Calculated properties

La3Sb2Te in #164 was studied in r2SCAN+rVV10, where its average volume of lanthanum atoms by Bader partitioning equals 24.6 Å^3, its average volume of antimony atoms by Bader partitioning equals 44.5 Å^3 and its average volume of tellurium atoms by Bader partitioning equals 44.3 Å^3. Sc2PdPt in #225 was studied in r2SCAN, where its average volume of scandium atoms by Bader partitioning equals 10.4 Å^3, its average volume of palladium atoms by Bader partitioning equals 22.8 Å^3 and its average volume of platinum atoms by Bader partitioning equals 27.3 Å^3. Within r2SCAN+U, Na2Mn(SO4)2 in #15 is found to have an average volume of sodium atoms by Bader partitioning of 8.7 Å^3, an average volume of manganese atoms by Bader partitioning of 10.4 Å^3, an average volume of sulfur atoms by Bader partitioning of 3.4 Å^3 and an average volume of oxygen atoms by Bader partitioning of 15.5 Å^3. Y2Se in P-3m1 was studied in r2SCAN+rVV10, where its average volume of yttrium atoms by Bader partitioning equals 26.4 Å^3 and its average volume of selenium atoms by Bader partitioning equals 30.3 Å^3. K2SeS2 in #36 was studied in r2SCAN+rVV10, where its average volume of potassium atoms by Bader partitioning equals 20.9 Å^3, its average volume of selenium atoms by Bader partitioning equals 28.2 Å^3 and its average volume of sulfur atoms by Bader partitioning equals 32.7 Å^3. Within r2SCAN+rVV10, Cs5TlI6 in #12 is found to have an average volume of cesium atoms by Bader partitioning of 42.0 Å^3, an average volume of thallium atoms by Bader partitioning of 36.6 Å^3 and an average volume of iodine atoms by Bader partitioning of 61.9 Å^3. LiCaMgSiN3 in C2/m was studied in r2SCAN, where its average volume of lithium atoms by Bader partitioning equals 3.3 Å^3, its average volume of calcium atoms by Bader partitioning equals 12.3 Å^3, its average volume of magnesium atoms by Bader partitioning equals 5.1 Å^3, its average volume of silicon atoms by Bader partitioning equals 3.3 Å^3 and its average volume of nitrogen atoms by Bader partitioning equals 19.0 Å^3. Ba2CaGaTe5 in #36 was studied in r2SCAN+rVV10, where its average volume of barium atoms by Bader partitioning equals 28.1 Å^3, its average volume of calcium atoms by Bader partitioning equals 14.8 Å^3, its average volume of gallium atoms by Bader partitioning equals 18.3 Å^3 and its average volume of tellurium atoms by Bader partitioning equals 45.9 Å^3. Within r2SCAN, LaZnSi2 in I41/amd is found to have an average volume of lanthanum atoms by Bader partitioning of 21.9 Å^3, an average volume of zinc atoms by Bader partitioning of 16.4 Å^3 and an average volume of silicon atoms by Bader partitioning of 20.7 Å^3. Within r2SCAN+rVV10, SrLaAuTeSe2 in Cmcm is found to have an average volume of strontium atoms by Bader partitioning of 20.3 Å^3, an average volume of lanthanum atoms by Bader partitioning of 21.8 Å^3, an average volume of gold atoms by Bader partitioning of 25.0 Å^3, an average volume of tellurium atoms by Bader partitioning of 38.5 Å^3 and an average volume of selenium atoms by Bader partitioning of 35.2 Å^3. Within r2SCAN, Pd2P in Fm-3m is found to have an average volume of palladium atoms by Bader partitioning of 16.2 Å^3 and an average volume of phosphorus atoms by Bader partitioning of 13.6 Å^3. Within r2SCAN, La2Fe2Si2B in #12 is found to have an average volume of lanthanum atoms by Bader partitioning of 22.0 Å^3, an average volume of iron atoms by Bader partitioning of 14.8 Å^3, an average volume of silicon atoms by Bader partitioning of 21.5 Å^3 and an average volume of boron atoms by Bader partitioning of 13.6 Å^3. Within r2SCAN, Hf3Rh2C2 in #139 is found to have an average volume of hafnium atoms by Bader partitioning of 11.8 Å^3, an average volume of rhodium atoms by Bader partitioning of 19.6 Å^3 and an average volume of carbon atoms by Bader partitioning of 12.2 Å^3. Within r2SCAN+rVV10, Na6MgBr6Cl2 in #225 is found to have an average volume of sodium atoms by Bader partitioning of 9.3 Å^3, an average volume of magnesium atoms by Bader partitioning of 6.0 Å^3, an average volume of bromine atoms by Bader partitioning of 40.7 Å^3 and an average volume of chlorine atoms by Bader partitioning of 36.4 Å^3. Within r2SCAN, SrCaInN in #63 is found to have an average volume of strontium atoms by Bader partitioning of 21.0 Å^3, an average volume of calcium atoms by Bader partitioning of 14.7 Å^3, an average volume of indium atoms by Bader partitioning of 40.0 Å^3 and an average volume of nitrogen atoms by Bader partitioning of 21.9 Å^3. Within r2SCAN+U, Mg14MnFeO16 in Pmmm is found to have an average volume of magnesium atoms by Bader partitioning of 4.5 Å^3, an average volume of manganese atoms by Bader partitioning of 9.0 Å^3, an average volume of iron atoms by Bader partitioning of 8.8 Å^3 and an average volume of oxygen atoms by Bader partitioning of 13.9 Å^3.